First-principles data

According to r²SCAN, Ta5AuS (tantalum gold sulfide) (space group F-43m) has a real permittivity ε′ at 633 nm of 3.9 and an imaginary part of the relative permittivity at 633 nm of 23.